An O atom (neighbours Ga at 1.86 Å (which has 5 O), Ga at 1.87 Å (5 O), Ga at 2.06 Å (5 O), Zn at 2.43 Å (5 O)) in amorphous ternary oxide containing gallium and zinc in a mole ratio of 5 to 1 (defect-free, quenched sample 5) was studied in r2SCAN ΔSCF (remark: not checked against measurements; a learned potential made the glass), where its O 1s core-level shift (CLS) from the mean O binding energy in the pristine film equals -0.24 eV.

An O atom (bonded to 1 Ta at 1.86 Å and 1 Al at 1.91 Å with an angle of 109°; bonded to the added Ta; 4.1 Å into the amorphous Al2O3 from the electrode's outer plane) at Ta on Al's site (2.4 Å into the amorphous Al2O3 from the electrode's outer plane) in a stack of a-Al2O3 between two TaN(001) contacts (4.8 extra O/nm²) was studied in LAK ΔSCF on r2SCAN geometries (remark: atoms' shifts narrowly missed their lab check; one small model of the interface; the stack has a lower, rebuilt form; the shift's zero is unsure by a few tenths of an eV), where its O 1s CLS vs. the mean BE 3–5.5 Å from the metal in defect-free a-Al2O3 equals -1.07 eV.